interstitial O near the interfaces of the HfO2/SiO2/Si(110) structure, 1.1 Å into the amorphous SiO2 from interface 1, the upper (110) face of Si against SiO2, bonded to 2 Si at charge 0, bonded to 2 Si at charge -2, Fermi level at the VBM of Si, against O2 molecules / HISS (remark: one site in one model; its rebonding leaves an atom further out short of a bond; not checked against measurements) / E^f (q = -1) 0.83 eV / E^f (q = -2) 1.70 eV
CH3CHOH on the dmpd-covered Ru(0001) surface (1.3 dmpd nm⁻²), 1.59 nm² cell, dmpd: 2,4-dimethylpentadienyl / RPBE//rev-vdW-DF2 (remark: the same calculation in rev-vdW-DF2 missed its lab check on clean surfaces) / E_form (ref. CH4(g), H2O(g), H2(g)) 2.65 eV
SiH2I adsorbed on Si-terminated tetragonal WSi2(112) precovered with 4.8 CH3 per nm², 1.24 nm² cell / optB88-vdW//rev-vdW-DF2 (remark: the same calculation in rev-vdW-DF2 missed its lab check on clean surfaces; the surface itself rearranges) / E_form (ref. SiH4(g), HI(g), H2(g)) -1.20 eV
Cl at an interstitial site in low-density amorphous InGaZnO4, ρ = 5.24 g cm⁻³, at a site where it rests at charge -1 as a chloride ion, with Cl bonded to Zn at 2.39 Å, In at 2.79 Å, Fermi level at the conduction band minimum, against ½Cl2 / HISS (remark: a learned potential made the glass; not checked against measurements; one site in one model) / defect formation energy E^f[X^q] for q = -1 -1.87 eV
In vacancy near the interface of In0.5Ga0.5As strained in-plane to the InP(001) lattice, 2.2 Å into the In0.5Ga0.5As from interface 1, at a site bonded to 4 As, Fermi level at the VBM of In0.5Ga0.5As, against tetragonal In / HISS (remark: one site in one model; the defect moves or rebonds away from this site; not converged with the cell's size; a hybrid's energy for a metal is a doubtful reference; not checked against measurements) / E^f (q = 0) 4.01 eV
O interstitial near the SiO2/Si(001) interface (model 3), 2.4 Å into the amorphous SiO2 from interface 1, bonded to 2 Si at charge 0, bonded to 2 Si at charge -2, Fermi level at the VBM of Si, against O2 molecules / r2SCAN (remark: one site in one model; the defect moves or rebonds away from this site; not checked against measurements) / E^f (q = 0) 1.19 eV
vacant O site near the interface of SiO2 on both polar faces of Al0.25Ga0.75N, 4.7 Å into the amorphous SiO2 from interface 2, the N face, (000-1), of Al0.25Ga0.75N against SiO2, at a site bonded to 2 Si, Fermi level at the VBM of Al0.25Ga0.75N, against O2 molecules / HISS (remark: one site in one model; not checked against measurements) / E^f (q = 0) 5.62 eV
F_O defect in a-In-Ga-Zn-O with a cation ratio of In:Ga:Zn = 2:1:2, at an O site originally bonded to Zn at 2.00 Å, Zn at 2.10 Å, In at 2.15 Å, In at 2.18 Å, Fermi level at the conduction band minimum, against ½F2 and ½O2 / DD-PBE0 (remark: a learned potential made the glass; not checked against measurements; one site in one model; includes a lasting rearrangement of the glass) / defect formation energy E^f[X^q] for q = -1 1.39 eV
OH adsorbed on Rh(211) precovered with 1.7 hfac per nm², 1.78 nm² cell, hfac: hexafluoroacetylacetonate / r2SCAN+rVV10//rev-vdW-DF2 (remark: the same calculation in rev-vdW-DF2 missed its lab check on clean surfaces; the layer has a lower arrangement that the search missed; the search may have missed a lower arrangement of the layer; the slab's lower magnetic state isn't used) / formation energy relative to H2O(g) and H2(g) -0.70 eV
Al(C2H5)F surface species on a Ni2Al3(10-11) slab with aluminum termination / optB88-vdW//rev-vdW-DF2 (remark: the same calculation in rev-vdW-DF2 missed its lab check) / ΔE_form (ref. Al(s), CH4(g), HF(g), H2(g)) -1.38 eV
CH3O adsorbed on Mo(110) precovered with 1.1 PhMe per nm², 1.75 nm² cell / r2SCAN+rVV10//rev-vdW-DF2 (remark: the same calculation in rev-vdW-DF2 missed its lab check on clean surfaces) / E_form (ref. CH4(g), H2O(g), H2(g)) -0.50 eV
Si vacancy near the interface of pseudomorphic Ge on Si(001), 2.1 Å into the Si from interface 1, at a site bonded to 4 Si, Fermi level at the VBM of Ge, against Si / HSE06 (remark: one site in one model; a nearby site is lower; a lower state of another sort isn't counted; not checked against measurements) / E^f (q = 0) 3.95 eV
near-interface Si vacancy in Al2O3/Si(001), 0.4 Å into the Si from interface 2, the lower (001) face of Si against Al2O3, at a site bonded to 2 O + 2 Si, Fermi level at the VBM of Si, against Si / r2SCAN (remark: one site in one model; includes a wider rearrangement of the stack; not converged with the cell's size; not checked against measurements) / E^f (q = 0) 3.07 eV / E^f (q = -1) 3.28 eV
N-doped amorphous Ga-Zn-O (one N_O, Ga:Zn = 1:2), at an O site originally bonded to Ga at 1.89 Å, Ga at 1.95 Å, Zn at 2.09 Å, Zn at 2.15 Å, Fermi level at the conduction band minimum, against ½N2 and ½O2 / HISS (remark: a learned potential made the glass; not checked against measurements, and a related check on crystals missed; one site in one model; may include the glass's own relaxation) / defect formation energy E^f[X^q] for q = +1 5.69 eV / defect formation energy E^f[X^q] for q = -1 2.97 eV
interface-adjacent O interstitial in the SiO2/GaN(1-100) heterostructure, 0.5 Å into the amorphous SiO2 from interface 1, bonded to 2 Si at charge 0, Fermi level at the VBM of GaN, against O2 molecules / HSE06 (remark: one site in one model; the defect moves or rebonds away from this site; not checked against measurements) / E^f (q = 0) -1.37 eV
SiH3SiH2* on NiSi2(111) (Si-terminated) with 8.7 Cl per nm² pre-adsorbed, 1.15 nm² cell / rev-vdW-DF2 (remark: this method missed its lab check on clean surfaces; the surface itself rearranges; the layer rearranges into a higher form than its reference, and a lower one may exist) / formation energy relative to SiH4(g) and H2(g) 0.62 eV / change in adsorption energy relative to the clean surface (positive = weaker binding) 1.34 eV
Si_Ga defect near the interface between amorphous SiO2 and the amorphous InGaZnO4 beneath it, 6.2 Å into the amorphous InGaZnO4 from interface 2, at a site bonded to 5 O, Fermi level at the VBM of amorphous InGaZnO4, against Si and α-Ga / HSE06 (remark: one site in one model; not converged with the cell's size; a hybrid's energy for a metal is a doubtful reference; not checked against measurements) / E^f (q = +1) -4.95 eV
Hf(NH3)Cl on Hf/N-terminated HfN(100) / rev-vdW-DF2 (remark: this method missed its lab check) / ΔE_form (ref. Hf(s), HCl(g), NH3(g), H2(g)) -1.93 eV
Ga at the As site near the cation-terminated In0.5Ga0.5As(001) interface with Al2O3 on top, 8.0 Å into the In0.5Ga0.5As from interface 1, the upper cation-terminated (001) face of In0.5Ga0.5As against Al2O3, at a site bonded to 2 Ga + 2 In, Fermi level at the VBM of In0.5Ga0.5As, against α-Ga and grey As / HISS (remark: one site in one model; a hybrid's energy for a metal is a doubtful reference; not checked against measurements) / E^f (q = +2) 2.81 eV / E^f (q = +1) 2.50 eV / E^f (q = 0) 2.50 eV / E^f (q = -1) 3.04 eV / E^f (q = -2) 3.98 eV
an interstitial N2 molecule in amorphous Ga-Zn oxide (Ga:Zn = 2:1), mean over sites beside voids, Fermi level at the conduction band minimum, against N2 gas / HSE06 (remark: a learned potential made the glass; not checked against measurements; without dispersion) / defect formation energy E^f[X^q] for q = 0 0.89 eV
single absorbed water molecule (intact H₂O or 2 OH) in bulk amorphous Ga-Zn oxide, Ga:Zn = 5:1, at a site beside a void where it rests at charge 0 as a whole molecule, with O bonded to Ga at 2.14 Å, Fermi level at the conduction band minimum, against water vapour / DD-PBE0 (remark: a learned potential made the glass; not checked against measurements, and a related check on crystals missed; without dispersion; one site in one model) / defect formation energy E^f[X^q] for q = 0 -0.13 eV
adsorbed Rh(C2H4)2 on RhAl(110) (mixed Al/Rh termination, Al(CH3) precoverage 4.0 nm⁻²), 1.01 nm² cell / r2SCAN+rVV10//rev-vdW-DF2 (remark: the same calculation in rev-vdW-DF2 missed its lab check on clean surfaces; an adsorbed state may be short-lived) / ΔEf (vs. Rh(s), CH4(g), H2(g)) 3.44 eV / change in adsorption energy relative to the clean surface (positive = weaker binding) 0.00 eV
V_Al defect in the interface region of Al2O3 on Al0.25Ga0.75N(0001), 4.1 Å into the Al0.25Ga0.75N from interface 2, the N face, (000-1), of Al0.25Ga0.75N against Al2O3, at a site bonded to 4 N, Fermi level at the VBM of Al0.25Ga0.75N, against fcc Al / HSE06 (remark: one site in one model; the defect moves or rebonds away from this site; a hybrid's energy for a metal is a doubtful reference; not checked against measurements) / E^f (q = +3) 6.65 eV / E^f (q = +2) 7.74 eV
interstitial Cl in non-crystalline Ga2O3, at a site where it rests at charge -1 as a chloride ion, with Cl bonded to Ga at 2.63 Å, Fermi level at the conduction band minimum, against ½Cl2 / HISS (remark: a learned potential made the glass; not checked against measurements; one site in one model) / defect formation energy E^f[X^q] for q = -1 -1.19 eV